Simulation summary

compound; system; method; remark; infrared band strength per cell for out-of-plane polarisation [km/mol]
α-cristobalite SiO2(101) with 4.9 single silanols per nm²; band of the bend of OH bonded to In and Si (one mode per cell) at the reacting site after the step O-SiMe3* + InMe3 → O-InMe2* + SiMe4 (earlier: SiMe3(NMe2) binds at O-H and loses NMe2 as HNMe2), 1.6 nm² cell; rev-vdW-DF2; "not checked against measurements; the product may have lower forms"; 44